Simulation summary

transition-state theory on rev-vdW-DF2//r²SCAN+rVV10 predicts that pentakis(dimethylamido)tantalum adsorbed on a full inhibitor layer of aniline (bound by aniline → C6H6N* + ½ H2; 2.0 per nm²), less one molecule per cell, on bare W(110) (1.48 nm² cell) (remark: not checked against measurements; with estimated vibrations) has a molecular desorption activation energy from the local Arrhenius slope at 250 °C of 0.91 eV, a log10 of the first-order rate constant for molecular desorption in s⁻¹ at 150 °C of 8.7, a log10 of the first-order rate constant for molecular desorption in s⁻¹ at 250 °C of 10.8 and a log10 of the first-order rate constant for molecular desorption in s⁻¹ at 350 °C of 12.2.